First-principles data

PBEsol+U predicts that Ga_Zn (site 1 of 7) in rhombohedral MgZn7O8 [R3m] (1 in 21) has a calculated highest occupied to lowest unoccupied eigenvalue gap of 0.000 eV.
vdW-DF-cx predicts that neutral Cu_Y in tetragonal LaYCu2O2Te2 [P4mm] (32-atom cell) (remark: doubtful) has a net spin magnetic moment per cell of 0.313 μ_B and a maximum local spin moment of 0.156 μ_B.
r²SCAN+SOC predicts that the (10-10) surface of YIrBi [P-62m] (13.1 Å film) (remark: doubtful: it includes the strain energy of another functional's geometry) has a surface energy per unit area of 1.02 J/m2.
r²SCAN predicts that Sn substituting for Si in Ba5Ga5Si [P-6m2] (1 in 4) has an a of 5.938 angstrom, a c-axis lattice parameter of 10.89 angstrom, a mean dopant–neighbour distance over the 5 closest atoms of 3.575 angstrom and a ΔV_atom/V_atom of 1.001 %.
HSE03 gives Ru substituting for Rh in MgRh2NiC [P4/mmm] (1 in 12) an electronic density of states near the Fermi level (within about 0.4 eV) of 0.348 states/eV per atom.
HSE predicts that S_As (next to 3 Al and 1 In) in orthorhombic In4Al3As7 [Imm2] (1 in 14) has a substitution energy of 0.54 eV.
r²SCAN+D3(BJ) predicts that monoclinic AgNCO [P21/m] has an average interlayer spacing of 5.602 angstrom.
GGA-PBEsol predicts that the orthorhombic Ba2CuZn (010) surface [Amm2] (14.0 Å film) has a work function φ of 2.65 eV.
r²SCAN gives Te_I (next to 2 In, 1 Na and 3 Rb) in monoclinic Rb2NaInI4 [P2/m] (1 in 16) a net spin magnetic moment per cell of 1 μ_B and a maximum local spin moment of 0.247 μ_B.
r²SCAN+D3(BJ)-ATM+SOC gives the monoclinic Ag8In3 (100) surface [C2/m] (4.5 Å film) (remark: doubtful: it includes the strain energy of another functional's geometry) a surface energy per unit area of 1.13 J/m2.
PET-OMAD-S (machine-learned potential) gives neutral V_Zr (site 1 of 3) in orthorhombic Zr5Ru6Al [Immm] (24-atom cell, from the pure elements) a defect formation enthalpy ΔHf of 4.50 eV.
PET-MAD-S 1.6 (machine-learned potential) predicts that neutral Ru_Zr (8-fold site) in rhombohedral Zr3Ru4Ga [R-3m] (32-atom cell, from the pure elements) has a defect formation enthalpy ΔHf of 3.33 eV.
HSE gives tetragonal Cs2KMoBrCl5 [I4mm] a calculated band gap of 3.58 eV.
HSE predicts that orthorhombic Zn8S5Se3 [Pmm2] has an a of 3.908 angstrom, a b lattice parameter of 15.66 angstrom and a c-axis lattice parameter of 5.519 angstrom.
MACE-MPA-0 (machine-learned potential) predicts that monoclinic Sc5AsSe5 [C2/m] has a Voigt–Reuss–Hill shear modulus of 45.53 GPa, an E_VRH of 109.9 GPa, an isotropic Poisson ratio (VRH) of 0.207, a polycrystalline longitudinal elastic wave velocity vl of 5.091 km/s, a shear sound speed (polycrystalline) of 3.095 km/s and a Debye temperature ΘD from the average sound velocity of 363.0 K.
GGA-PBEsol predicts that the rhombohedral K4HgP2 (11-20) surface [R-3m] (8.4 Å film) has a CBM depth below vacuum of 2.41 eV.